Computed values

the reaction CH2OH* → CHOH* + H* on Si-terminated TaSi2(10-12); rev-vdW-DF2; C-H distance in the transition state (breaking bond) 1.77 Å; magnitude of the transition state's imaginary frequency (rigid slab) 825 cm-1; net Bader charge on the adsorbate in the transition state -0.96 e; zero-point correction to the forward barrier -0.18 eV
P–O bond cleavage in PO(OH)2-OPO(OH)2 (a cluster model of phosphosilicate glass) by HF in aqueous solution, 3 further explicit waters, etchant at 1 mol/L, associative path; r²SCAN-D4/SMD//B3LYP-D4 (remark: this method missed its lab check; in ωB97M-V/SMD it lies below a neighboring minimum, so is no barrier from that side); Gibbs energy of the second transition state relative to the separated reactants (H transfer, 25 °C) 19.1 kJ/mol
amorphous Al2O3 with 7.2 OH per nm², reaction [C2H3O2]* + Mo(MeCp)(CO)2(NO) → [C2H3O2]Mo(MeCp)(CO)(NO)* + CO (Mo(MeCp)(CO)2(NO) = dicarbonyl(methylcyclopentadienyl)(nitrosyl)molybdenum) at a full inhibitor layer of acetic acid (bound by AcOH + OH* → C2H3O2* + H2O; 5.4 per nm²), less one molecule per cell,, 1.11 nm² cell; optB88-vdW//r²SCAN+rVV10 (remark: not checked against measurements; an unconfirmed saddle; one patch of a glass that a learned potential made; the reference layer relaxed to a lower form; the slab has a lower form); transition-state energy (relative to the separated reactants) 0.74 eV; activation barrier (from the adsorbed state) 1.89 eV
clean (110) facet of W, reaction ZrCl4 → ZrCl3* + Cl* at a full inhibitor layer of aniline (bound by aniline → C6H6N* + ½ H2; 2.0 per nm²), less one molecule per cell,, 1.48 nm² cell, gas at 10 Pa; transition-state theory on r²SCAN+rVV10 (remark: not checked against measurements; with estimated vibrations); Arrhenius activation energy of the reaction from the adsorbed state (250 °C) 0.28 eV; log10 of the prefactor of the reaction from the adsorbed state in s⁻¹ (250 °C) 13.1; log10 of the rate constant of the reaction from the adsorbed state in s⁻¹ (250 °C) 10.4; log10 of the reverse rate constant in s⁻¹ (250 °C) 12.5; log10 of the forward rate per site in s⁻¹, ignoring the reverse reaction (250 °C) 4.2
isolated system of one neutral tellurium atom and one neutral gold atom, lowest electronic state found, relative to the separate atoms; scalar-relativistic ωB97M-V (remark: not checked against measurements); interaction energy (0.4 Å apart) 8800.4 eV; interaction energy (0.45 Å apart) 6144.9 eV; interaction energy (0.5 Å apart) 4446.5 eV; interaction energy (0.6 Å apart) 2495.3 eV; interaction energy (0.7 Å apart) 1444.8 eV; interaction energy (0.8 Å apart) 863.1 eV
Sb (single atom) / free-standing pristine 1L 1T-SnS2, where it lands; r²SCAN+rVV10 (remark: the spin state depends on the k-mesh); Hirshfeld moment of Sb 0.47 μB; net spin moment 1 μB
melt-quenched amorphous InGaZnO4 (quench rate 3 K/ps), Ga atom (bonded to 4 O at 1.84 to 1.88 Å), defect-free, quenched sample 3; LAK on r²SCAN geometries (remark: such values missed their lab check; a learned potential made the glass); quadrupole coupling C_Q of ⁷¹Ga 7.4 MHz
EtOH adsorbed on hydroxylated monoclinic HfO2(-111), with 2.3 terminal OH, 2.3 bridging OH and 2.3 H2O per nm², coverage 0.76 per nm², intact; r²SCAN+rVV10; deformation energy of the surface 0.20 eV; deformation energy of the adsorbate 0.04 eV; interaction energy of the deformed adsorbate and surface -1.50 eV; nonlocal dispersion term of the adsorption energy -0.26 eV
gaseous CHFBr2, name: dibromofluoromethane; ωB97M-V//ωB97X-D3(BJ); vertical ionization energy 10.70 eV
reaction Ti(NH3)Cp2* → Ti(NH3)(Cp)* + (Cp)* on N/Ti-terminated TiN(100); optB88-vdW//rev-vdW-DF2 (remark: the same calculation in rev-vdW-DF2 missed its lab check; DFT didn't follow the whole path); activation barrier from the adsorbed reactant 0.38 eV
substitutional nitrogen impurity (N_O) in amorphous In-Ga-Zn-O of composition In:Ga:Zn = 3:1:2, Fermi level at the conduction band minimum, against ½N2 and ½O2; hybrid DFT (HSE06) (remark: a learned potential made the glass; not checked against measurements, and a related check on crystals missed; a single hole may be bound too weakly); standard deviation over sites of the formation energy (charge 0) 0.13 eV
a-InGaZnO (In:Ga:Zn = 3:1:1), 11 O atoms (those within 4 Å of the defect) at an O vacancy (charge 0; the missing O was bonded to 2 In and 1 Zn; nearest metals In at 2.0 Å, Zn at 2.1 Å, In at 2.6 Å, In at 2.7 Å and Ga at 3.4 Å); DFT (r2SCAN) (remark: not checked against measurements; a learned potential made the glass; it may ionize in a larger cell); mean initial-state O 1s binding-energy shift (relative to the same atoms without the defect) 0.09 eV
Si-terminated PtSi(011) with one Pt atom 4.0 Å below the surface replaced by Br, axes b < a < c; RPBE on rescaled rev-vdW-DF2 geometries (remark: the same calculation in rev-vdW-DF2 missed its lab check on pure metals; metastable, as a structure with a displaced host atom lies over 1 eV lower); substitution energy (Br taken from gaseous HBr minus ½ H2, Pt returned to solid Pt) 5.65 eV
the aqueous reaction H2O2 + Si(OH)3(SnH3) → H2O + Si(OH)3(OSnH3), undissociated molecules at 1 mol/L in pure water, no explicit solvent; r²SCAN-D4/SMD//B3LYP-D4 (remark: checked against only a few measurements); Gibbs energy of reaction at 25 °C -462.3 kJ/mol
Ni in Fm-3m, Y on Ni's site at the 1/2⟨110⟩ edge dislocation, Burgers vector 1/2⟨110⟩, line along ⟨112⟩, glide plane (111), one defect per 8.7 Å of line; r²SCAN on RPBE geometries (remark: this method missed its lab check); binding energy to the dislocation (positive if they attract) 1.81 eV
Sr and Sn co-doped wurtzite AlN (4.17% and 4.17% of cation sites, respectively), stress-free, one quasi-random Al44Sr2Sn2N48 cell, lowest unconstrained path found for polarization reversal in 48 formula units; r²SCAN+rVV10; volume per cation site (at the transition state) 22.14 Å³; c/a ratio (at the transition state) 1.610; calculated band gap (at the transition state) 2.87 eV